DFT results

## Y5ON4 (space group Immm)
r2SCAN meta-GGA results
elastic constant (C11): 332 GPa
elastic constant (C12): 83.0 GPa
elastic constant (C13): 88.0 GPa
elastic constant (C22): 345 GPa
elastic constant (C23): 84.5 GPa
elastic constant (C33): 322 GPa